First-principles data

Q: What does r²SCAN+rVV10 give for praseodymium oxyiodide (PrOI) in P4/nmm?
A: The Pugh ratio (K/G) is 1.42, the longitudinal sound velocity vL is 3.28 km s⁻¹, the transverse sound velocity is 1.98 km s⁻¹, the mean acoustic wave velocity is 2.19 km s⁻¹, the θ_Debye is 220 K and the minimum phonon thermal conductivity is 0.46 W/m-K.